| Crystal | Space group | Case | Theory | Remark | Fermi contact hyperfine parameter a of ¹¹⁵In [MHz] | ¹¹⁵In dipolar hyperfine coupling T (A∥ = A$_{iso}$ + 2T) [MHz] |
|---|---|---|---|---|---|---|
| bixbyite indium(III) oxide | Ia-3 | beryllium on the indium site, charge 0, spin 1/2, on the In site with 6 O at a mean 2.19 Å, about C1 symmetry, nucleus: In with 6 O at 2.13 to 2.28 Å, 4.75 Å from the atom with the most spin | r2SCAN on HSE06 geometries | a lower, rearranged state exists; the isotropic part lacks core polarization | -60.7 | 2.40 |